Simulation summary

| crystal | space group | system | theory | remark | result |
|---|---|---|---|---|---|
| triclinic Al3 As2 Ga2 In1 P4 | P1 | - | DFT-PBEsol | - | formation enthalpy -0.42 eV per atom |
| triclinic Ga8 Ge1 O16 Sn1 | P-1 | -3% biaxial strain in the (010) plane | GFN1-xTB (tight binding) | doubtful: it relaxed to a cell whose proportions differ from the given one's by over 8% | elastic strain energy 9.903 meV per atom; average in-plane stress (tensile positive) -1.652 GPa |